First-principles data

With N12, we obtain for a neutral Ca-site vacancy in CaRhZn in C2/m (relative to the pure elements, supercell of 36 atoms) (remark: doubtful: it includes the strain energy of another functional's geometry) a formation energy of 1.93 eV.
Calculations on a neutral Ag-site vacancy in BaAg2BSe4 in I-42m (relative to the pure elements, supercell of 32 atoms) with HSE06 (remark: doubtful: it includes the strain energy of another functional's geometry) yield a formation energy of 1.12 eV.
With PBEsol, we obtain for neutral interstitial Sb in Ga6P3As2Sb in Pmm2 (relative to the pure elements, supercell of 24 atoms) a formation energy of 3.14 eV.
Calculations on a neutral Sc-site vacancy (site 2 of 2) in ordered Sc0.375In0.375Ga0.25N in P2/m (relative to the pure elements, supercell of 32 atoms) with PBEsol (remark: doubtful) yield a formation energy of 7.82 eV.
Calculations on neutral Ti on the Rh site in Ti2Fe2IrRhAl2 in P-4m2 (relative to the pure elements, supercell of 32 atoms) with r2SCAN (remark: doubtful) yield a formation energy of 2.96 eV.
With r²SCAN+D4, we obtain for a neutral Au-site vacancy (site 2 of 3) in Au5In in P2/m (36-site supercell, μ_Au at the Au-rich limit) a formation energy of 0.34 eV.
Calculations on a neutral C interstitial in LaPt4Ge12 in Im-3 (34-atom cell, from the pure elements) with MACE-MPA-0 (machine-learned potential) yield a formation energy of 2.36 eV.
Calculations on a neutral Te-site vacancy (site 4 of 4) in ordered Pb3SnSe1.5Te2.5 in Amm2 (relative to the pure elements, supercell of 32 atoms) with LAK (remark: doubtful: it includes the strain energy of another functional's geometry) yield a formation energy of 1.48 eV.
With r²SCAN+SOC, we obtain for a neutral Si-site vacancy in ordered Ge0.75Si0.25 in I-42d (64-site supercell, μ_Ge at the Ge-rich limit) (remark: doubtful: it includes the strain energy of another functional's geometry) a formation energy of 2.76 eV.
With PBEsol, we obtain for a neutral Zn-site vacancy in Cs2K2ZnSb2 in R-3m (relative to the pure elements, supercell of 28 atoms) a formation energy of 0.94 eV.
With MACE-MPA-0 (machine-learned potential), we obtain for a neutral O-site vacancy (site 1 of 2) in MgY2HfO6 in R3 (relative to the pure elements, supercell of 40 atoms) a formation energy of 6.07 eV.
With LDA, we obtain for neutral interstitial H in Ti2NbRuAl4 in Pmmm (relative to the pure elements, supercell of 32 atoms) (remark: doubtful: it includes the strain energy of another functional's geometry) a formation energy of -0.21 eV.
Calculations on neutral interstitial Sb in In4Ga2As3Sb3 in P3m1 (relative to the pure elements, supercell of 36 atoms) with r2SCAN yield a formation energy of 1.90 eV.
Calculations on a neutral Ga-site vacancy (5-fold site) in Ba2Zn4Ga3Si in P-4m2 (relative to the pure elements, supercell of 30 atoms) with HSE06 (remark: doubtful: it includes the strain energy of another functional's geometry) yield a formation energy of 1.43 eV.
With BEEF-vdW, we obtain for a neutral Pt-site vacancy (site 5 of 5) in WPt14Pd in P4/mmm (relative to the pure elements, supercell of 32 atoms) (remark: doubtful: it includes the strain energy of another functional's geometry) a formation energy of 0.79 eV.
With r2SCAN, we obtain for neutral Sb on the P site in B4PAsSb2 in I-42m (relative to the pure elements, supercell of 40 atoms) a formation energy of 1.44 eV.